Q: What does vdW-DF give for a TaVP2(100) slab (Imm2) (6.5 Å thick film)?
A: The electronic DOS in a window of about ±0.2 eV centered on the Fermi energy is 0.833 states/eV per atom.